First-principles data

We ran DFT-r2SCAN on Si₅C₃(0 1 0) (Cm, no. 8) (4.8-Å-thick slab) and found that its density of electronic states g(E) within roughly 0.2 eV on either side of the Fermi level is 0.080 states/eV per atom.

When In₂BiTe₃(101̄0) (P3̄m1, no. 164) (3.8-Å-thick slab) is calculated with DFT-PBEsol (remark: doubtful), the density of electronic states g(E) within roughly 0.2 eV on either side of the Fermi level is 0.436 states/eV per atom.

We ran r2SCAN+D3(BJ) on Mg₃RuC₄(1 0 0) (Immm, no. 71) (3.4-Å-thick slab) (remark: doubtful) and found that its density of electronic states g(E) within roughly 0.2 eV on either side of the Fermi level is 0.324 states/eV per atom.

We ran revPBE on TiNbO₄(1 0 0) (I4̄m2, no. 119) (3.9-Å-thick slab) and found that its density of electronic states g(E) within roughly 0.2 eV on either side of the Fermi level is 0.372 states/eV per atom and its highest spin magnetic moment among all atomic sites is 0.001 μ_B.

We ran DFT-PBEsol on a (001) film of NbC (about 11 Å thick, with Hf for the outermost Nb) and found that its density of electronic states g(E) within roughly 0.2 eV on either side of the Fermi level is 0.308 states/eV per atom.

When Ag(112̄0) (R3̄m, no. 166) (4.3-Å-thick slab) is calculated with DFT-PBEsol, the density of electronic states g(E) within roughly 0.2 eV on either side of the Fermi level is 0.256 states/eV per atom.

When K(1 1 0) (Im3̄m, no. 229) (11.1-Å-thick slab) is calculated with DFT-PBE, the density of electronic states g(E) within roughly 0.2 eV on either side of the Fermi level is 0.840 states/eV per atom.

When rock-salt ThN(0 0 1) (5.1-Å-thick slab) is calculated with DFT-PBEsol, the density of electronic states g(E) within roughly 0.2 eV on either side of the Fermi level is 1.286 states/eV per atom.